Calculations on HfMn2Hg3 (space group P4/mmm) with PBEsol yield a net moment of 0.00 μB/atom. With r²SCAN, we obtain for FePtNi (space group Amm2) a net moment of 1.39 μB/atom.